Cs3KAg2P2 (Pm) / DFT (PBEsol) / computed band gap 0.9 eV
Hf2In4SiO12 (P1) / DFT-LDA / computed band gap 2.4 eV
HfZr2PtS8 (P2/m) / SCAN+rVV10 / volume 21 Å³/atom
Ta3TiC3Si (R3m) / DFT (r2SCAN) / formation energy -0.7 eV/atom